Simulation summary

According to rev-vdW-DF2, SiH2I adsorbed on silicon-terminated CoSi2(111) with a precoverage of 3.4 ethylcyclopentadienyl per nm² (slab area 1.49 × 10⁻¹⁴ cm² per cell) (remark: this method missed its lab check on clean surfaces; the layer rearranges into a higher form than its reference, and a lower one may exist; the layer has a lower arrangement that the search missed) has a formation energy taking SiH4(g), HI(g) and H2(g) as reference states of -1.37 eV.